Simulation summary

When Ni2K3O4 (P21/m) is calculated with r2SCAN+U, the net magnetic moment is 0.11 μB/atom.

When Hf2MnTl3Se6 (C2/m) is calculated with r2SCAN+rVV10, the net magnetic moment is 0.40 μB/atom.